First-principles data

When tetragonal BaSr₂AlO (No. 123) is calculated with DFT-PBEsol (remark: doubtful: the cell and its end members may not have kept one structure), the mixing enthalpy with respect to Pm-3m Ba₃AlO and Pm-3m Sr₃AlO is 8.482 meV per atom.